Computed values

clean Cu(111) surface, H2O adsorbed on a full inhibitor layer of thiophene (bound by thiophene → C4H3S* + ½ H2; 4.7 per nm²), 1.48 nm² cell; transition-state theory on r²SCAN+rVV10 (remark: this method missed its lab check on layers' densities and losses; includes a rearrangement of the surface; the reference surface relaxed to a lower form); log10 k_des (k_des in s⁻¹) for desorption of the intact molecule at 150 °C 12.9
α-cristobalite SiO2(101) with a surface Si-H density of 4.9 nm⁻², methoxo(methyl)bis(methylcyclopentadienyl)hafnium adsorbed, 1.63 nm² cell; transition-state theory on HSE06-D3(BJ)//r²SCAN+rVV10 (remark: not checked against measurements); log10 k_des (k_des in s⁻¹) for desorption of the intact molecule at 150 °C 10.1; log10 k_des (k_des in s⁻¹) for desorption of the intact molecule at 250 °C 11.7; log10 k_des (k_des in s⁻¹) for desorption of the intact molecule at 350 °C 12.7
hydroxylated monoclinic ZrO2(-111), with 4.5 bridging OH per nm², tetrakis(dimethylamido)zirconium adsorbed on a full inhibitor layer of acetylacetone (enol) (bound by Hacac + OH* → C5H7O2* + H2O; 3.0 per nm²), 1.33 nm² cell; transition-state theory on r²SCAN+rVV10 (remark: not checked against measurements; with estimated vibrations); log10 k_des (k_des in s⁻¹) for desorption of the intact molecule at 150 °C 12.4
bare Ru(0001), tetrakis(dimethylamido)hafnium adsorbed on a full inhibitor layer of CF3C2H4SH (bound by CF3C2H4SH → C3H4SF3* + ½ H2; 5.7 per nm²), less one molecule per cell,, 1.57 nm² cell; transition-state theory on optB88-vdW//r²SCAN+rVV10 (remark: not checked against measurements; the reference layer relaxed to a lower form; with estimated vibrations); log10 k_des (k_des in s⁻¹) for desorption of the intact molecule at 150 °C 11.5; log10 k_des (k_des in s⁻¹) for desorption of the intact molecule at 250 °C 12.9
bare W(110), dimethylbis(methylcyclopentadienyl)hafnium adsorbed on a full inhibitor layer of acetic acid (bound by AcOH → C2H3O2* + ½ H2; 7.4 per nm²), less one molecule per cell,, 1.48 nm² cell; transition-state theory on optB88-vdW//r²SCAN+rVV10 (remark: not checked against measurements; its electronic state is in doubt; with estimated vibrations); log10 k_des (k_des in s⁻¹) for desorption of the intact molecule at 150 °C 12.4
clean Co(0001) surface, bis(cyclopentadienyl)cobalt adsorbed on a full inhibitor layer of butanethiol (bound by BuSH → C4H9S* + ½ H2; 6.1 per nm²), 1.47 nm² cell; transition-state theory on optB88-vdW//r²SCAN+rVV10 (remark: not checked against measurements; its electronic state is in doubt; with estimated vibrations); log10 k_des (k_des in s⁻¹) for desorption of the intact molecule at 150 °C 12.1; log10 k_des (k_des in s⁻¹) for desorption of the intact molecule at 250 °C 13.0
a-Al2O3 (7.2 OH/nm²), MoOF4 adsorbed on a full inhibitor layer of acetylacetone (enol) (bound by Hacac + OH* → C5H7O2* + H2O; 3.6 per nm²), less one molecule per cell,, 1.11 nm² cell; transition-state theory on optB88-vdW//r²SCAN+rVV10 (remark: not checked against measurements; one patch of a glass that a learned potential made; the slab has a lower form; with estimated vibrations); log10 k_des (k_des in s⁻¹) for desorption of the intact molecule at 250 °C 6.4; log10 k_des (k_des in s⁻¹) for desorption of the intact molecule at 400 °C 9.0; log10 k_des (k_des in s⁻¹) for desorption of the intact molecule at 550 °C 10.6
bare TaN(100) (cubic, distorted), tetrakis(dimethylamido)hafnium adsorbed on a full inhibitor layer of ethanol (bound by EtOH → C2H5O* + ½ H2; 7.8 per nm²), 1.54 nm² cell; transition-state theory on optB88-vdW//r²SCAN+rVV10 (remark: not checked against measurements; its electronic state is in doubt; the ideal slab's distortion is peculiar to this cell; with estimated vibrations); log10 k_des (k_des in s⁻¹) for desorption of the intact molecule at 150 °C 11.1; log10 k_des (k_des in s⁻¹) for desorption of the intact molecule at 250 °C 12.7
a-HfO2 (6.7 OH/nm²), tetrakis(dimethylamido)hafnium adsorbed on a full inhibitor layer of isopropanol (bound by iPrOH + OH* → C3H7O* + H2O; 5.0 per nm²), less one molecule per cell,, 1.19 nm² cell; transition-state theory on ωB97M-V//r²SCAN+rVV10 (remark: not checked against measurements; one patch of a glass that a learned potential made; with estimated vibrations); log10 k_des (k_des in s⁻¹) for desorption of the intact molecule at 150 °C 10.8; log10 k_des (k_des in s⁻¹) for desorption of the intact molecule at 250 °C 12.4
amorphous TiO2 with 4.1 OH per nm², carrying the product of Ru(acac)2(CO)2 → Ru(acac)2(CO)* + CO, H2 adsorbed, 1.46 nm² cell; transition-state theory on HSE06-D3(BJ)//r²SCAN+rVV10 (remark: not checked against measurements; one patch of a glass that a learned potential made); log10 k_des (k_des in s⁻¹) for desorption of the intact molecule at 450 °C 13.2
bare Pt(111), MoO2Cl2 adsorbed on a full inhibitor layer of butanal (bound by butanal → C4H7O* + ½ H2; 5.4 per nm²), less one molecule per cell,, 1.67 nm² cell; transition-state theory on optB88-vdW//r²SCAN+rVV10 (remark: not checked against measurements; it binds more strongly between the inhibitors; rates may be too high at low temperature; the reference layer relaxed to a lower form; with estimated vibrations); log10 k_des (k_des in s⁻¹) for desorption of the intact molecule at 250 °C 12.9
clean Mo(110) surface, inhibitor layer of 1-hexene (bound by BuCHCH2 → BuCHCH2*), 1.54 nm² cell, 0.7 molecules per nm²; transition-state theory on rev-vdW-DF2//r²SCAN+rVV10 (remark: r2SCAN+rVV10 missed its lab check on layers' densities and losses; another form of the layer is likelier); log10 k_des (k_des in s⁻¹) for desorption of the intact molecule at 150 °C -6.9; log10 k_des (k_des in s⁻¹) for desorption of the intact molecule at 250 °C -1.9; log10 k_des (k_des in s⁻¹) for desorption of the intact molecule at 350 °C 1.5; log10 k_des (k_des in s⁻¹) for desorption of the intact molecule at 450 °C 3.9
amorphous MoO3 with 4.1 OH/nm² (model of the native oxide on Mo), tricarbonyl(trimethylenemethane)ruthenium adsorbed on a full inhibitor layer of bis(dimethylamino)dimethylsilane (bound by SiMe2(NMe2)2 + H* → SiC4H12N* + C2H7N; 2.0 per nm²), 1.46 nm² cell; transition-state theory on optB88-vdW//r²SCAN+rVV10 (remark: not checked against measurements; one patch of a glass that a learned potential made; with estimated vibrations); log10 k_des (k_des in s⁻¹) for desorption of the intact molecule at 150 °C 9.9; log10 k_des (k_des in s⁻¹) for desorption of the intact molecule at 250 °C 11.4; log10 k_des (k_des in s⁻¹) for desorption of the intact molecule at 350 °C 12.3
bare TiN(100), W(CO)6 adsorbed on a full inhibitor layer of aniline (bound by aniline → C6H6N* + ½ H2; 4.5 per nm²), 1.78 nm² cell; transition-state theory on optB88-vdW//r²SCAN+rVV10 (remark: not checked against measurements; its electronic state is in doubt; with estimated vibrations); log10 k_des (k_des in s⁻¹) for desorption of the intact molecule at 150 °C 12.8
β-phase Si3N4(0001) covered by 6.0 OH and 6.0 NH per nm², MoCl5 adsorbed on a full inhibitor layer of bis(dimethylamino)dimethylsilane (bound by SiMe2(NMe2)2 + H* → SiC4H12N* + C2H7N; 2.0 per nm²), 1.50 nm² cell; transition-state theory on HSE06-D3(BJ)//r²SCAN+rVV10 (remark: not checked against measurements; the slab has a lower form; with estimated vibrations); log10 k_des (k_des in s⁻¹) for desorption of the intact molecule at 250 °C 12.3
hydroxylated rutile SnO2(110), with 4.7 terminal OH and 4.7 bridging OH per nm², RuO4 adsorbed, 1.29 nm² cell; transition-state theory on rev-vdW-DF2//r²SCAN+rVV10 (remark: not checked against measurements; sensitive to the slab's thickness); log10 k_des (k_des in s⁻¹) for desorption of the intact molecule at 150 °C 12.5
(2×1)-reconstructed Si0.5Ge0.5(100) with each dimer atom capped by one H, tricarbonyl(2,3-dimethylbutadiene)ruthenium adsorbed, 1.22 nm² cell; transition-state theory on HSE06-D3(BJ)//r²SCAN+rVV10 (remark: not checked against measurements; one random arrangement of the alloy); log10 k_des (k_des in s⁻¹) for desorption of the intact molecule at 150 °C 10.7; log10 k_des (k_des in s⁻¹) for desorption of the intact molecule at 250 °C 12.1; log10 k_des (k_des in s⁻¹) for desorption of the intact molecule at 350 °C 13.0
bare CoSi2(111), ending in a Si-Co-Si trilayer, HfCl4 adsorbed on a full inhibitor layer of aniline (bound by aniline → C6H6N* + H*; 3.6 per nm²), 1.10 nm² cell; transition-state theory on rev-vdW-DF2//r²SCAN+rVV10 (remark: not checked against measurements; with estimated vibrations); log10 k_des (k_des in s⁻¹) for desorption of the intact molecule at 150 °C 12.2
Ge(100)-(2×1):H with one H per dimer atom, Mo(CO)6 adsorbed, 1.28 nm² cell; transition-state theory on r²SCAN+rVV10 (remark: not checked against measurements); log10 k_des (k_des in s⁻¹) for desorption of the intact molecule at 150 °C 12.6
amorphous WO3 slab with a surface OH density of 4.1 per nm², modeling the native oxide on tungsten, MoO2Cl2 adsorbed on a full inhibitor layer of butylphosphonic acid (bound by BuPO3H2 + OH* → PC4H10O3* + H2O; 1.4 per nm²), 1.46 nm² cell; transition-state theory on ωB97M-V//r²SCAN+rVV10 (remark: not checked against measurements; one patch of a glass that a learned potential made; with estimated vibrations); log10 k_des (k_des in s⁻¹) for desorption of the intact molecule at 250 °C 12.4
wz-CoO(0001) with 5.7 bridging OH nm⁻², as a model of the native oxide on cobalt, tricarbonyl(trimethylenemethane)ruthenium adsorbed on a full inhibitor layer of aniline (bound by aniline + OH* → C6H6N* + H2O; 3.6 per nm²), 1.40 nm² cell; transition-state theory on rev-vdW-DF2//r²SCAN+rVV10 (remark: not checked against measurements; this method nearly closes the oxide's gap; with estimated vibrations); log10 k_des (k_des in s⁻¹) for desorption of the intact molecule at 150 °C 12.2
disordered RuO2 layer on Ru(0001), with 3.8 OH per nm² (a model of ruthenium's native oxide), carrying the product of WF6 → WF5* + F* (with further changes of bonds), H2 adsorbed, 1.57 nm² cell; transition-state theory on optB88-vdW//r²SCAN+rVV10 (remark: not checked against measurements; its electronic state is in doubt; one patch of a glass that a learned potential made; the precursor's own reaction is doubtful); log10 k_des (k_des in s⁻¹) for desorption of the intact molecule at 250 °C 13.0; log10 k_des (k_des in s⁻¹) for desorption of the intact molecule at 350 °C 13.0; log10 k_des (k_des in s⁻¹) for desorption of the intact molecule at 450 °C 13.0